Q: What does r2SCAN+rVV10 give for a (11-20)-oriented surface of O6PtSr4 (space group R-3c, rhombohedral)?
A: The ionization energy is 3.30 eV.

Q: What does r2SCAN give for a (100)-oriented surface of PRhSe (space group P213, cubic)?
A: The ionization energy is 5.18 eV.

Task: estimate the r2SCAN result for a (20-1)-oriented surface of K2O4W (space group C2/m, monoclinic).
Answer: ionization energy 5.13 eV

Task: estimate the r2SCAN+U+rVV10 result for a (110)-oriented surface of La4O8Pd (space group Cmmm, orthorhombic).
Answer: ionization energy 4.04 eV

Q: What does r2SCAN give for a (010)-oriented surface of M-fergusonite O4SmTa (remark: 4f levels left out)?
A: The ionization energy is 7.59 eV.

Task: estimate the r2SCAN+rVV10 result for a (021)-oriented surface of CaO6Pt3 (space group Cmmm, orthorhombic).
Answer: ionization energy 5.24 eV

Q: What does r2SCAN give for the (011) surface of Sc3WO7 (space group C2221)?
A: The ionization energy is 4.05 eV.

Q: What does r2SCAN give for a (010)-oriented surface of N3Na3W (space group Cc, monoclinic)?
A: The ionization energy is 2.23 eV.